Calculated properties

Within TASK, N on O's site near the interface of amorphous HfO2 on amorphous In2O3 (2.3 Å into the amorphous In2O3 from interface 1) (remark: one site in one model; a metastable level in HSE06; the glass itself may hold the carrier; includes a wider rearrangement of the stack; the same calculation in HSE06 missed its lab check) is found to have an Et − Ev (+4/+3), a-In₂O₃ of 1.37 eV, an Et − Ev (+3/+2), a-In₂O₃ of 0.98 eV, an Et − Ev (+2/+1), a-In₂O₃ of 1.42 eV, an Et − Ev (+1/0), a-In₂O₃ of 1.06 eV and an Et − Ev (0/-1), a-In₂O₃ of 1.29 eV.